First-principles data

Formula	Method	Remark	Δ‡H at 298 K (one step) [kJ mol⁻¹]	ΔG‡ (298 K, 1 bar), one step [kJ mol⁻¹]	ΔG‡ (500 K, 1 bar), one step [kJ mol⁻¹]	ΔG‡ (700 K, 1 bar), one step [kJ mol⁻¹]
gas-phase reaction AlMe2(NEt2) → AlHMe2 + EtN=CHMe	ωB97M-V//PBE0-D3(BJ)	not checked against measurements; the saddle lies below the separated products	141.0	145	145	145